DFT results

Formula	Symmetry	Functional	Long-wavelength index of refraction	Electronic part of the relative permittivity (εel)	n at 589 nm	Optical birefringence (λ → ∞)	Birefringence Δn at 589 nm	Direct-transition absorption onset at α = 1 × 10⁴ cm⁻¹ [eV]
Rb4NaPa3Se8	R-3m	r²SCAN+rVV10 shifted to the HSE06 gap	2.88	8.31	2.41	0.956	0.111	0.34